First-principles data

C₁₆H₁₃NO₄ (P1̄, No. 2) | r2SCAN+rVV10 | N 2p orbital occupancy per atom 1.8 | occupied N 2p band center relative to the valence band maximum -8.35 eV
K₃Ce₃MgS₈ (R3̄m, No. 166) | r2SCAN+rVV10 | K 3p orbital occupancy per atom 6.0 | potassium 3p band centre (filled states only, Fermi level at zero) -13.75 eV | Ce 5d orbital occupancy per atom 2.0 | Ce 4f orbital occupancy per atom 1.0 | cerium 4f band centre (filled states only, Fermi level at zero) -1.22 eV | S 3p orbital occupancy per atom 4.8
NiRh4Ir (Cmc21) | DFT (r2SCAN) | Ni 3d orbital occupancy per atom 8.7 | nickel 3d band centre (filled states only, Fermi level at zero) -2.17 eV | Rh 4d orbital occupancy per atom 8.2 | rhodium 4d band centre (filled states only, Fermi level at zero) -3.12 eV | Ir 5d orbital occupancy per atom 7.8 | iridium 5d band centre (filled states only, Fermi level at zero) -3.72 eV
Y₈GeSe₃S₄ (R3̄m, No. 166) | DFT (r2SCAN) | Y 4d orbital occupancy per atom 2.1 | Ge 4s orbital occupancy per atom 1.3 | germanium 4s band centre (filled states only, Fermi level at zero) -8.84 eV | Ge 4p orbital occupancy per atom 3.3 | germanium 4p band centre (filled states only, Fermi level at zero) -2.25 eV | Se 4p orbital occupancy per atom 4.6